Q: What does LC-ωPBE give for CuAgCdGeS3Se (P1, triclinic)?
A: The atomic volume is 21.5 A^3/atom.

Task: estimate the HSE12s result for Cd2CuInSe4 (Cm).
Answer: atomic volume 27.0 A^3/atom